## aminated monoclinic HfO2(001) surface with 3.8 NH2 and 3.8 OH groups per nm² (all in bridging sites), reaction MoF6 → MoF5* + F*, 1.06 nm² cell
rev-vdW-DF2//r²SCAN+rVV10 results
remark: r2SCAN+rVV10 missed its lab check on barriers; other bonds change too; the slab has a lower form
transition-state energy (relative to the separated reactants): -0.67 eV

## (111) face of TiN with a complete fluorine adlayer in the bulk-continuation nitrogen sites, MoCl5 adsorbed, 0.93 nm² cell
r²SCAN+rVV10 results
remark: not checked against measurements
molecular adsorption energy (negative if bound): -0.86 eV

## clean W(110), reaction Y(MeCp)3 → C18H20Y* + H* (by C-H scission; Y(MeCp)3 = tris(methylcyclopentadienyl)yttrium) at a full inhibitor layer of aniline (bound by aniline → C6H6N* + ½ H2; 2.7 per nm²), 1.48 nm² cell, gas at 10 Pa
transition-state theory on r²SCAN+rVV10 results
remark: not checked against measurements; the inhibitors move aside, over an unknown barrier; with estimated vibrations
Arrhenius activation energy of the reaction from the adsorbed state (250 °C): 0.94 eV
log10 of the prefactor of the reaction from the adsorbed state in s⁻¹ (250 °C): 11.4
log10 of the rate constant of the reaction from the adsorbed state in s⁻¹ (250 °C): 2.4
log10 of the reverse rate constant in s⁻¹ (250 °C): 6.4
log10 of the reaction probability per collision (250 °C): -6.4

## amorphous SiO2 with 4.1 OH/nm², bis(N,N'-diisopropylacetamidinato)manganese adsorbed on a full inhibitor layer of (dimethylamino)trimethylsilane (bound by SiMe3(NMe2) + H* → SiC3H9* + C2H7N; 2.8 per nm²), less one molecule per cell,, 1.45 nm² cell
transition-state theory on optB88-vdW//r²SCAN+rVV10 results
remark: not checked against measurements; crowded by its periodic images; one patch of a glass that a learned potential made; the slab has a lower form; with estimated vibrations
Arrhenius activation energy of molecular desorption (250 °C): 1.21 eV
log10 of the rate constant of molecular desorption in s⁻¹ (150 °C): 5.6
log10 of the rate constant of molecular desorption in s⁻¹ (250 °C): 8.3
log10 of the rate constant of molecular desorption in s⁻¹ (350 °C): 10.2